N12 predicts that tetragonal MgHg4STe4 (No. 119) has a GH of 13.51 GPa, a VRH-averaged elastic modulus E of 36.35 GPa, a stiffness matrix element C11 of 63.78 GPa, a stiffness matrix element C12 of 21.85 GPa, a stiffness matrix element C13 of 33.42 GPa and a stiffness matrix element C33 of 48.71 GPa.

PBEsol gives rhombohedral Sc2SnSe (No. 166) a basal-plane resistivity scaling figure of merit (ρ0λ) of 15.62 10⁻¹⁶ Ω m² and a ρλ figure of merit for c-axis transport of 24.93 10⁻¹⁶ Ω m².

PBEsol gives triclinic ZnTlAlSe3Te (No. 1) a formation energy of -0.47 eV atom⁻¹.

HSE12s gives trigonal Ru2NiAl3 (No. 164) (at p = 2.5 GPa) a calculated energy gap of 0.00 eV.